Computed values

WC gives B1 aluminum nitride an energy relative to wurtzite of 84.81 meV per atom. DFT (LDA) predicts that zincblende gallium(III) nitride [F-43m, #216] (remark: doubtful: it includes the strain energy of another functional's geometry) has an energy relative to wurtzite of 5.08 meV per atom.